Computed values

Task: estimate the LC-ωPBE-D3(BJ)/SMD//B3LYP-D4 result for the splitting of the silicon model compound Si(OH)3-SiH3 at the Si-Si bond by the HF2⁻ anion in water (associative alternative to the lowest reaction path identified, at 1 M etchant with 6 more explicit waters) (remark: this method missed its lab check).
Answer: Gibbs energy of activation at 25 °C taken as the largest increase from the reactants or any preceding minimum 82.3 kJ mol⁻¹

Task: estimate the ωB97M-V/SMD//B3LYP-D4 result for the aqueous cleavage of the Si-O bond of Si(OH)2-O in the ring Si(OH)2O(Si(OH)2O) (a cluster model of strained SiO2) by H3PO4 (plus 3 explicit H2O, etchant conc. 1 M, proceeding associatively) (remark: this method missed its lab check).
Answer: Gibbs energy of activation at 25 °C taken as the largest increase from the reactants or any preceding minimum 19.7 kJ mol⁻¹, common logarithm of the transition-state theory (TST) rate per bond per second in 1 molar etchant at 25 °C 9.3 and per-bond log_10(k_TST/L mol⁻¹ s⁻¹) at 25 °C in the dilute limit 9.3

Task: estimate the LC-ωPBE-D3(BJ)/SMD//B3LYP-D4 result for the SiF3-OGe(OH)3 + OH⁻ reaction (aqueous, Si-O cleavage, SiGe oxide cluster model) (plus 3 explicit H2O, etchant conc. 1 M, proceeding associatively) (remark: this method missed its lab check).
Answer: Gibbs energy of activation at 25 °C taken as the largest increase from the reactants or any preceding minimum 61.1 kJ mol⁻¹ and common logarithm of the transition-state theory (TST) rate per bond per second in 1 molar etchant at 25 °C 2.1

Q: What does ωB97M-V/SMD//B3LYP-D4 give for the aqueous cleavage of the Si-O bond of Si(OSi(OH)3)F2-OSi(OH)3 (a cluster model of SiO2) by HF with H3O⁺ (reactants plus 3 explicit H2O, preformed etchant complex conc. 1 M, associative mechanism) (remark: this method missed its lab check)?
A: The Gibbs energy of activation at 25 °C taken as the largest increase from the reactants or any preceding minimum is 46.8 kJ mol⁻¹ and the log10 of the per-bond transition state theory rate in s⁻¹ at 25 °C with 1 M preformed etchant complex is 4.6.

Task: estimate the ωB97M-V/C-PCM//B3LYP-D4 result for the aqueous cleavage of the Si-O bond of Si(CH3)2(OSi(CH3)3)-OSi(CH3)3 by acid hydrolysis with H3O⁺ (3 more waters included explicitly, 1 mol dm⁻³ etchant, proceeds directly with no adduct) (remark: this method missed its lab check; the vibrations don't confirm a saddle; probably too high, as the hydronium must stay beside the bond).
Answer: Gibbs energy of activation at 25 °C taken as the largest increase from the reactants or any preceding minimum 92.7 kJ mol⁻¹ and common logarithm of the transition-state theory (TST) rate per bond per second in 1 molar etchant at 25 °C -3.5

Task: estimate the DLPNO-CCSD(T)/CBS//B3LYP-D4 plus ωB97M-V/SMD solvation result for the Si–Si oxidation reaction between the HO2⁻ anion and the SiH2F–SiH3 molecular cluster model of silicon in water (3 additional explicit water molecules, 1 M etchant, stepwise oxidation, alternative to the lowest pathway found) (remark: this method missed its lab check; rough, as a constrained structure stands in for a saddle).
Answer: Gibbs energy of activation at 25 °C taken as the largest increase from the reactants or any preceding minimum 32.0 kJ mol⁻¹

Task: estimate the PBE0-D3(BJ)/SMD//B3LYP-D4 result for Ge–H bond rupture by H2O attack on the Ge model cluster Ge(GeH3)3–H in liquid water (in neat water with 3 additional explicit waters, direct route without adduct formation) (remark: this method missed its lab check; ωB97M-V's barriers for Ge and SiGe are far above those from measured etch rates).
Answer: Gibbs energy of activation at 25 °C taken as the largest increase from the reactants or any preceding minimum 188.5 kJ mol⁻¹ and common logarithm of the transition-state theory (TST) rate per bond per second in pure water at 25 °C -20.2

Q: What does LC-ωPBE-D3(BJ)/SMD//B3LYP-D4 give for Ge–Sn oxidation by HO2⁻(aq) in GeSn modeled as the GeH3-SnH3 cluster (+3 explicit H2O, 1 M etchant, 1-step oxidation) (remark: this method missed its lab check)?
A: The Gibbs energy of activation at 25 °C taken as the largest increase from the reactants or any preceding minimum is 134.0 kJ mol⁻¹ and the common logarithm of the transition-state theory (TST) rate per bond per second in 1 molar etchant at 25 °C is -10.7.

Q: What does r2SCAN-D4/SMD//B3LYP-D4 give for the aqueous cleavage of the In-O bond of [In(OH)3-OSi(OH)3]⁻ (a cluster model of a silicate of In) by acid hydrolysis with H3O⁺ (hydrolysis in 1 M etchant with 3 extra explicit solvent waters) (remark: this method missed its lab check; the metal has fewer neighbors than in many solids, so may react far more easily than its film; the metal may hold too few waters; ωB97M-V's barriers on metals are below measured ones; forms with a further bridge, which can be much lower, were left out)?
A: The Gibbs energy of activation at 25 °C taken as the largest increase from the reactants or any preceding minimum is 37.0 kJ mol⁻¹ and the common logarithm of the transition-state theory (TST) rate per bond per second in 1 molar etchant at 25 °C is 6.3.

Q: What does PBE0-D3(BJ)/SMD//B3LYP-D4 give for the aqueous oxidation of the Ge-Ge bond of GeF3-GeH3 (a cluster model of germanium) by H2O2 (3 further explicit waters, etchant at 1 mol/L, multistep oxidation) (remark: this method missed its lab check; B3LYP-D4 and ωB97M-V disagree, so the saddle may be misplaced; ωB97M-V's barriers for Ge and SiGe are far above those from measured etch rates)?
A: The Gibbs energy of activation at 25 °C taken as the largest increase from the reactants or any preceding minimum is 82.8 kJ mol⁻¹ and the common logarithm of the transition-state theory (TST) rate per bond per second in 1 molar etchant at 25 °C is -1.7.

Q: What does LC-ωPBE-D3(BJ)/SMD//B3LYP-D4 give for the aqueous cleavage of the Si-Si bond of Si(SiH3)3-SiH3 (a cluster model of silicon) by OH⁻ (3 further explicit waters, etchant at 1 mol/L, an alternative to the lowest path found, associative path) (remark: this method missed its lab check)?
A: The Gibbs energy of activation at 25 °C taken as the largest increase from the reactants or any preceding minimum is 90.6 kJ mol⁻¹.

Q: What does r2SCAN-D4/SMD//B3LYP-D4 give for Si-H bond oxidation by H2SO5 in aqueous solution (Si cluster model Si(SiH3)3-H) (3 extra waters included explicitly, relative to the preassociated etchant at 1 M, single-step oxidation path) (remark: this method missed its lab check; B3LYP-D4 and ωB97M-V disagree, so the saddle may be misplaced)?
A: The Gibbs energy of activation at 25 °C taken as the largest increase from the reactants or any preceding minimum is 75.8 kJ mol⁻¹ and the log10 of the per-bond transition state theory rate in s⁻¹ at 25 °C with 1 M preformed etchant complex is -0.5.

Q: What does ωB97M-V/C-PCM//B3LYP-D4 give for aqueous-phase Si–O bond scission in the SiO2 model cluster Si(OH)2F-OSiH3 by H2O with the assistance of F⁻ (plus 3 explicit H2O, etchant conc. 1 M, proceeding associatively) (remark: this method missed its lab check)?
A: The Gibbs energy of activation at 25 °C taken as the largest increase from the reactants or any preceding minimum is 39.9 kJ mol⁻¹ and the common logarithm of the transition-state theory (TST) rate per bond per second in 1 molar etchant at 25 °C is 5.8.

Task: estimate the LC-ωPBE-D3(BJ)/SMD//B3LYP-D4 result for the aqueous-phase Si-Si bond-breaking reaction of HF2⁻ with Si(OSiH3)3-SiH3 (a model compound for silicon underneath its native oxide layer) (plus 3 explicit H2O, etchant conc. 1 M, proceeding associatively) (remark: this method missed its lab check; B3LYP-D4 and ωB97M-V disagree, so the saddle may be misplaced).
Answer: Gibbs energy of activation at 25 °C taken as the largest increase from the reactants or any preceding minimum 96.5 kJ mol⁻¹ and common logarithm of the transition-state theory (TST) rate per bond per second in 1 molar etchant at 25 °C -4.1

Q: What does ωB97M-V/C-PCM//B3LYP-D4 give for Ge-H bond cleavage in Ge(SiH3)2F-H (SiGe cluster model) by aqueous HF (3 extra explicit H2O, [etchant] = 1 M, direct, adduct-free alternative to the lowest pathway found) (remark: this method missed its lab check; ωB97M-V's barriers for Ge and SiGe are far above those from measured etch rates)?
A: The Gibbs energy of activation at 25 °C taken as the largest increase from the reactants or any preceding minimum is 136.1 kJ mol⁻¹.

Q: What does r2SCAN-D4/SMD//B3LYP-D4 give for the aqueous cleavage of the Si-O bond of Si(OSiH3)(CH3)2-OSiH3 (a cluster model of a low-k organosilicate) by HF2⁻ (3 further explicit waters, etchant at 1 mol/L, associative path) (remark: this method missed its lab check)?
A: The Gibbs energy of activation at 25 °C taken as the largest increase from the reactants or any preceding minimum is 75.5 kJ mol⁻¹ and the common logarithm of the transition-state theory (TST) rate per bond per second in 1 molar etchant at 25 °C is -0.4.

Q: What does ωB97M-V/SMD//B3LYP-D4 give for the wet-etch step in which HF in water breaks the Al-Sb bond of the AlSb cluster model Al(OH)2(H2O)-SbH2 (3 extra explicit H2O, [etchant] = 1 M, incoming ligand coordinates to the metal first) (remark: this method missed its lab check; the metal has fewer neighbors than in many solids, so may react far more easily than its film; the metal may hold too few waters; ωB97M-V's barriers on metals are below measured ones)?
A: The Gibbs energy of activation at 25 °C taken as the largest increase from the reactants or any preceding minimum is 31.6 kJ mol⁻¹ and the common logarithm of the transition-state theory (TST) rate per bond per second in 1 molar etchant at 25 °C is 7.2.

Task: estimate the DLPNO-CCSD(T)/CBS//B3LYP-D4 plus ωB97M-V/SMD solvation result for F⁻-induced rupture of the Si–Si bond in the model silicon cluster SiH2(SiH3)-SiH3 in water with NH4⁺ present (reactants plus 3 explicit H2O, preformed etchant complex conc. 1 M, associative mechanism) (remark: this method missed its lab check).
Answer: Gibbs energy of activation at 25 °C taken as the largest increase from the reactants or any preceding minimum 123.6 kJ mol⁻¹ and log10 of the per-bond transition state theory rate in s⁻¹ at 25 °C with 1 M preformed etchant complex -8.9

Q: What does PBE0-D3(BJ)/SMD//B3LYP-D4 give for the aqueous cleavage of the Hf-N bond of Hf(NH2)3-NHHf(NH2)3 (a cluster model of a nitrogen-rich nitride of Hf) by HCl (3 further explicit waters, etchant at 1 mol/L, its parts already together, a path on which the metal first binds the new group) (remark: this method missed its lab check; rough, as its top isn't a saddle; the metal has fewer neighbors than in many solids, so may react far more easily than its film; the metal may hold too few waters; ωB97M-V's barriers on metals are below measured ones; forms with a further bridge, which can be much lower, were left out)?
A: The Gibbs energy of activation at 25 °C taken as the largest increase from the reactants or any preceding minimum is 50.2 kJ mol⁻¹ and the log10 of the per-bond transition state theory rate in s⁻¹ at 25 °C with 1 M preformed etchant complex is 4.0.

Q: What does DLPNO-CCSD(T)/CBS//B3LYP-D4 plus ωB97M-V/SMD solvation give for the aqueous cleavage of the Al-F bond of AlF2(H2O)3-F by F⁻ (3 extra explicit H2O, [etchant] = 1 M, incoming ligand coordinates to the metal first) (remark: this method missed its lab check; ωB97M-V's barriers on metals are below measured ones)?
A: The Gibbs energy of activation at 25 °C taken as the largest increase from the reactants or any preceding minimum is 51.1 kJ mol⁻¹ and the common logarithm of the transition-state theory (TST) rate per bond per second in 1 molar etchant at 25 °C is 3.8.

Task: estimate the ωB97M-V/SMD//B3LYP-D4 result for the aqueous oxidation of the Ga-As bond of Ga(OH)2(H2O)-AsH2 (a cluster model of GaAs) by H2O2 (3 further explicit waters, etchant at 1 mol/L, multistep oxidation) (remark: this method missed its lab check; B3LYP-D4 and ωB97M-V disagree, so the saddle may be misplaced; probably too high, as this functional overestimates saddles with a long O-O bond; the metal has fewer neighbors than in many solids, so may react far more easily than its film; the metal may hold too few waters; ωB97M-V's barriers on metals are below measured ones).
Answer: Gibbs energy of activation at 25 °C taken as the largest increase from the reactants or any preceding minimum 117.1 kJ mol⁻¹ and common logarithm of the transition-state theory (TST) rate per bond per second in 1 molar etchant at 25 °C -7.7

Q: What does r2SCAN-D4/SMD//B3LYP-D4 give for the aqueous oxidation of the Si-H bond of Si(OH)-H on an edge of a ten-atom cage cut from silicon and capped with H, as on a (100) face (a cluster model of silicon) by peracetic acid (explicit solvation by 3 extra waters, 1 molar etchant, oxidation in more than one elementary step) (remark: this method missed its lab check)?
A: The Gibbs energy of activation at 25 °C taken as the largest increase from the reactants or any preceding minimum is 56.1 kJ mol⁻¹ and the common logarithm of the transition-state theory (TST) rate per bond per second in 1 molar etchant at 25 °C is 3.0.

Task: estimate the DLPNO-CCSD(T)/CBS//B3LYP-D4 plus ωB97M-V/SMD solvation result for the hydrolytic cleavage of the Si-Si bond of Si(OH)3-SiH3 in liquid water (cluster model for Si) (model with 2 extra explicit waters, reacting associatively in pure water) (remark: this method missed its lab check).
Answer: Gibbs energy of activation at 25 °C taken as the largest increase from the reactants or any preceding minimum 110.3 kJ mol⁻¹ and common logarithm of the transition-state theory (TST) rate per bond per second in pure water at 25 °C -6.5

Task: estimate the PBE0-D3(BJ)/SMD//B3LYP-D4 result for the splitting of the silicon model compound Si(OH)3-SiH3 at the Si-Si bond by the NH2O⁻ anion in water (plus 3 explicit H2O, etchant conc. 1 M, proceeding associatively) (remark: this method missed its lab check; B3LYP-D4 and ωB97M-V disagree, so the saddle may be misplaced).
Answer: Gibbs energy of activation at 25 °C taken as the largest increase from the reactants or any preceding minimum 54.2 kJ mol⁻¹ and common logarithm of the transition-state theory (TST) rate per bond per second in 1 molar etchant at 25 °C 3.3

Q: What does ωB97M-V/SMD//B3LYP-D4 give for the aqueous cleavage of the Sn-O bond of Sn(OH)3-OSn(OH)3 (a cluster model of SnO2) by HF (2 further explicit waters, etchant at 1 mol/L, an alternative to the lowest path found, a path on which the metal first binds the new group) (remark: this method missed its lab check; the metal has fewer neighbors than in many solids, so may react far more easily than its film; the metal may hold too few waters; ωB97M-V's barriers on metals are below measured ones; forms with a further bridge, which can be much lower, were left out)?
A: The Gibbs energy of activation at 25 °C taken as the largest increase from the reactants or any preceding minimum is 52.3 kJ mol⁻¹.

Task: estimate the r2SCAN-D4/SMD//B3LYP-D4 result for the wet-etch step in which aqueous OH⁻ breaks the Si-Ge bond of the SiGe cluster model SiH(GeH3)F-GeH3 (plus 3 explicit H2O, etchant conc. 1 M, proceeding associatively) (remark: this method missed its lab check; rough, as its top isn't a saddle; ωB97M-V's barriers for Ge and SiGe are far above those from measured etch rates).
Answer: Gibbs energy of activation at 25 °C taken as the largest increase from the reactants or any preceding minimum 36.8 kJ mol⁻¹ and common logarithm of the transition-state theory (TST) rate per bond per second in 1 molar etchant at 25 °C 6.4

Q: What does LC-ωPBE-D3(BJ)/SMD//B3LYP-D4 give for the cleavage of the Si–N bond of the silicon nitride cluster model Si(NH2)F2-N(SiH3)2 by H3PO4 in aqueous solution (plus 3 explicit H2O, etchant conc. 1 M, proceeding associatively) (remark: this method missed its lab check; ωB97M-V's Si-N barriers are far below those from measured etch rates)?
A: The Gibbs energy of activation at 25 °C taken as the largest increase from the reactants or any preceding minimum is 35.5 kJ mol⁻¹ and the common logarithm of the transition-state theory (TST) rate per bond per second in 1 molar etchant at 25 °C is 6.6.

Q: What does ωB97M-V/SMD//B3LYP-D4 give for hydrolytic cleavage of the silicon–oxygen bond of the SiO2 model compound SiF3-OSiH3 facilitated by aqueous HF (plus 3 explicit H2O, etchant conc. 1 M, proceeding associatively) (remark: this method missed its lab check)?
A: The Gibbs energy of activation at 25 °C taken as the largest increase from the reactants or any preceding minimum on or off the reaction path is 51.2 kJ mol⁻¹, the common logarithm of the transition-state theory (TST) rate per bond per second in 1 molar etchant at 25 °C is 3.8 and the per-bond log_10(k_TST/L mol⁻¹ s⁻¹) at 25 °C in the dilute limit is 5.2.

Q: What does DLPNO-CCSD(T)/CBS//B3LYP-D4 plus ωB97M-V/SMD solvation give for the hydrolysis of the Ge-Ge bond in GeH2(GeH3)-GeH3 (a cluster model of germanium) in aqueous solution (in neat water with 3 additional explicit waters, direct route without adduct formation) (remark: this method missed its lab check; rough, as its top isn't a saddle; ωB97M-V's barriers for Ge and SiGe are far above those from measured etch rates)?
A: The Gibbs energy of activation at 25 °C taken as the largest increase from the reactants or any preceding minimum is 183.8 kJ mol⁻¹ and the common logarithm of the transition-state theory (TST) rate per bond per second in pure water at 25 °C is -19.4.

Task: estimate the LC-ωPBE-D3(BJ)/SMD//B3LYP-D4 result for the aqueous cleavage of the Si-C bond of SiF-CH2 at a corner of the cage Si4(CH2)6, whose other corners bear H (a cluster model of SiC) by OH⁻ (3 further explicit waters, etchant at 1 mol/L, associative path) (remark: this method missed its lab check).
Answer: Gibbs energy of activation at 25 °C taken as the largest increase from the reactants or any preceding minimum 136.7 kJ mol⁻¹ and common logarithm of the transition-state theory (TST) rate per bond per second in 1 molar etchant at 25 °C -11.2

Task: estimate the LC-ωPBE-D3(BJ)/SMD//B3LYP-D4 result for the aqueous cleavage of the Si-N bond of SiH2(NH2)-NHSiH3 (a cluster model of hydrogen-rich nitride or polysilazane) by OH⁻ (3 further explicit waters, etchant at 1 mol/L, associative path) (remark: this method missed its lab check; ωB97M-V's Si-N barriers are far below those from measured etch rates).
Answer: Gibbs energy of activation at 25 °C taken as the largest increase from the reactants or any preceding minimum 54.4 kJ mol⁻¹ and common logarithm of the transition-state theory (TST) rate per bond per second in 1 molar etchant at 25 °C 3.3

Q: What does ωB97M-V/SMD//B3LYP-D4 give for the aqueous cleavage of the Si-O bond of Si(OH)3-OSO2OH (a cluster model of SiO2 in sulfuric acid) by OH⁻ (plus 3 explicit H2O, etchant conc. 1 M, proceeding associatively) (remark: this method missed its lab check)?
A: The Gibbs energy of activation at 25 °C taken as the largest increase from the reactants or any preceding minimum is 39.8 kJ mol⁻¹ and the common logarithm of the transition-state theory (TST) rate per bond per second in 1 molar etchant at 25 °C is 5.8.